Compound  Symmetry  System  Functional  Remark  Result  experimental value
B3N2P  P3m1  (11-20) surface, 6.9 Å film  DFT (PBE)  -  E_vac − E_VBM 4.70 eV  -
FePd  P63/mmc  (10-10) surface, 4.6 Å film  DFT (PBEsol)  -  electronic DOS in a window of about ±0.2 eV centered on the Fermi energy 0.820 states/eV per atom; spin polarisation near the Fermi level -61.17 %; maximum spin magnetic moment on a single atom 2.880 μ_B  -
ordered Hf₀.₅Zr₀.₅SeTe  C2/m  free-standing 2D crystal, 1L  rev-vdW-DF2  doubtful  electronic DOS in a window of about ±0.2 eV centered on the Fermi energy 0.139 states/eV per atom  -
ordered AlP₀.₅As₀.₅  P3m1  (11-20) slab, 7.8 Å thick film  HSE06@PBE  -  calculated band gap 2.49 eV  -
ZrSi  -  (010) slab, ≈10 Å thick, Zr → Pt substitution at the outermost Zr sites  revPBE  -  electronic DOS in a window of about ±0.2 eV centered on the Fermi energy 0.479 states/eV per atom  -
Heusler LiPd₂Ge  -  (110) slab, 10.6 Å thick film  DFT (PBEsol)  -  vacuum work function 4.20 eV  -
alpha-Li₂O  -  (111) slab, 5.3 Å thick film  GLLB-SC  -  calculated band gap 7.55 eV  bulk Li2O (Fm-3m): band gap 8.0 eV (single crystal)
Co₂MnWP₂  Pmn2₁  -  DFT (PBEsol)  doubtful: it includes the strain energy of another functional's geometry  E_mix (ref. CoWP and CoMnP, both Pnma) 30.23 meV per atom  -
In₄GaAlAsP₅  Cm  -  DFT (PBE)  -  crystallographic density Dx 4.361 g/cm3; ⟨dNN⟩ 2.498 Å; lattice constant a 18.04 Å; unit-cell edge length b 4.132 Å; c 8.246 Å; ∠(a, c) of the conventional cell 103.2 °  -
TiW2TaSi4  Pmm2  Zn substituting for Si (next to 6 Si, 2 Ta, 1 Ti and 3 W), 6.25% Zn  DFT (LDA)  -  electronic DOS in a window of about ±0.4 eV centered on the Fermi energy 0.489 states/eV per atom  -
Cu  -  Hf substitutional (Hf_Cu), 1 out of 27  revPBE  doubtful: it includes the strain energy of another functional's geometry  ΔE_sub 0.29 eV  -
Mg₃Ru₂  P4₁32  (001) slab, 5.2 Å thick film  DFT (PBEsol)  -  electronic DOS in a window of about ±0.2 eV centered on the Fermi energy 0.568 states/eV per atom  -
ordered GeS₀.₅Te₀.₅  Cm  (010) slab, 4.0 Å thick film  DFT (PBE)  -  ⟨dNN⟩ 2.530 Å; z_max − z_min of the slab's atomic positions 2.102 Å; smallest interatomic separation 2.437 Å  -
CdZn5S3Se3  P3m1  -  DFT (PBEsol)  -  E_f -0.69 eV per atom  -
WGeSi  I4mm  -  PET-MAD-S 1.6 (machine-learned potential)  without LO-TO splitting  ω_max(Γ) 361 cm-1  -
KFe2As2  I4/mmm  (101) surface, 3.6 Å film  DFT (PBEsol)  -  electronic DOS in a window of about ±0.2 eV centered on the Fermi energy 0.621 states/eV per atom; spin polarisation near the Fermi level -72.69 %  -
SnTe  R-3m  free-standing 2D crystal, 1L  HSEsol  -  electron affinity χ 3.89 eV  SnTe (cubic, Fm-3m): electron affinity 4.5 eV (298 K)
Pt₄Ni₃  Cm  -  DFT (PBE)  doubtful: it includes the strain energy of another functional's geometry  E_f -0.03 eV per atom  -
rock-salt AgF  Fm-3m  -  PBE+D3(BJ)  doubtful  electronic DOS in a window of about ±0.4 eV centered on the Fermi energy 0.161 states/eV per atom  -
ordered Hf₀.₅Ti₀.₅N  P4/mmm  -  DFT (PBEsol)  -  electronic DOS in a window of about ±0.4 eV centered on the Fermi energy 0.388 states/eV per atom  -
NbMoS₄  P-6m2  Bi atom occupying a S lattice site (Bi_S) (next to 3 Mo), 6.25% Bi doping  PBE+D3(BJ)  -  electronic DOS in a window of about ±0.4 eV centered on the Fermi energy 0.477 states/eV per atom  -
ordered In₀.₅Al₀.₅N  I-42d  neutral In vacancy (V_In), 32 atoms per supercell  DFT (PBEsol)  doubtful: the cell, or its vacuum, may be too small for this result  total spin moment per cell 0.999 μ_B; maximum spin magnetic moment on a single atom 0.160 μ_B  -
ordered Hf₀.₈Ti₀.₂N  I4/mmm  -  DFT (LDA)  -  electronic DOS in a window of about ±0.4 eV centered on the Fermi energy 0.337 states/eV per atom  -
PdNiGeSi  Pmc2₁  (010) slab, 18.2 Å thick film  DFT (PBE)  -  vacuum work function 4.27 eV  -
Pb2NbTiO6  P4/mmm  -  DFT (LDA)  -  lattice constant a 3.951 Å; c 7.884 Å  -
TiRuIr2O8  Pmmm  -  DFT (LDA)  -  electronic DOS in a window of about ±0.4 eV centered on the Fermi energy 0.522 states/eV per atom  -
Fe2Co  -  (010) film, about 8 Å thick ({110} on the underlying cubic axes), with Ru for the outermost Fe  DFT (r2SCAN)  doubtful  vacuum work function 4.81 eV  -
Sr3CaPb12  Im-3m  -  DFT (r2SCAN)  -  crystallographic density Dx 9.303 g/cm3; ⟨dNN⟩ 3.494 Å; lattice constant a 9.986 Å; Sr–neighbour distance averaged over the 12 closest atoms 3.546 Å; Ca–neighbour distance averaged over the 12 closest atoms 3.485 Å  -
YSc2InN4  I4/mmm  neutral N vacancy (next to 1 In, 4 Sc and 1 Y), 32-atom cell  DFT (PBEsol)  doubtful  total spin moment per cell 0.405 μ_B; maximum spin magnetic moment on a single atom 0.064 μ_B  -
Ni2Si  Pnma  (010) surface, 5.6 Å film  DFT (PBE)  -  electronic DOS in a window of about ±0.2 eV centered on the Fermi energy 0.617 states/eV per atom  -
Nb2AsP  Imm2  (010) surface, 3.4 Å film  DFT (PBEsol)  -  surface energy 2.12 J/m²  -
Ca₄AsSbO  I4mm  -  DFT (PBE)  doubtful: it includes the strain energy of another functional's geometry  E_f -1.68 eV per atom  -